DFT results

- GaYSr (P4/nmm, #129): DFT (PBEsol) lattice parameter a 4.977 Å, unit cell dimension c 7.493 Å, mass density 4.406 g cm⁻³, average distance from each atom to its closest neighbor 3.015 Å
- Zn2HgCdTe4 (P3m1, #156): PET-OMAD-S+D3(BJ) (machine-learned potential) V/N 30.0 Å^3/atom
- AuMo4C2As (P-6m2, #187): DFT-LDA electronic density of states near the Fermi level (within about 0.2 eV) 0.612 states/eV per atom
- Mo3TiCN (Imm2, #44): DFT (PBEsol) lowest zone-center optical phonon frequency (negative if imaginary) 155.8 cm^-1, electron-phonon coupling strength λ 0.491, 300 K electron mean free path 4.185 nm
- GaTi2 (P63/mmc, #194): DFT-LDA electronic density of states near the Fermi level (within about 0.2 eV) 1.111 states/eV per atom
- CuIr2Ti (I4/mmm, #139): HSE06 hybrid DFT (remark: doubtful: it includes the strain energy of another functional's geometry) E_form -0.53 eV/atom
- In5NP4 (R3m, #160), uniaxially strained by +1.5% along [0001]: r2SCAN meta-GGA (remark: without LO-TO splitting) highest-frequency Γ mode without LO–TO splitting 498 cm^-1
- BaB2SiSe6 (P1, #1): HSE06 hybrid DFT E_form -0.75 eV/atom
- SrLaAg2Bi2 (P-3m1): HSE06 hybrid DFT V/N 29.5 Å^3/atom
- PbPt2Sc (Fm-3m, #225): DFT (PBEsol) electronic density of states near the Fermi level (within about 0.2 eV) 0.507 states/eV per atom, average electron speed at the Fermi level 6.773 10⁵ m/s, c11 130.9 GPa, c12 139.3 GPa, c44 40.59 GPa
- SnLa2PbO6 (R3, #146): HSEsol+SOC electron band mass 1.59 m0
- AlB5N6 (R3, #146): r2SCAN meta-GGA V/N 6.6 Å^3/atom
- AuCa2P (Fm-3m, #225): DFT (PBEsol) bulk modulus B 61 GPa
- AlMn5 (P4/mmm, #123): PET-OMat-S (machine-learned potential) VRH shear modulus G 88.10 GPa, E_Hill 216.2 GPa, c11 213.5 GPa, c12 90.51 GPa, c13 100.5 GPa, c33 179.9 GPa
- GaAlIn2SbAs3 (Cm, #8): r2SCAN+SOC V/N 27.1 Å^3/atom
- SrLiAs (P4/nmm, #129): SOGGA (remark: without LO-TO splitting) highest-frequency Γ mode without LO–TO splitting 399 cm^-1